According to r2SCAN+rVV10, Ba3Ga2Sb4 (C2/m) has a total solar absorptance of an opaque surface of 60 %, a light transmittance τ_v of a 10 nm layer of 34 %, an energy width ΔE of the hyperbolic window of 0.00 eV and an average interband dielectric loss factor ε″ over the 800–2500 nm band of 9.5.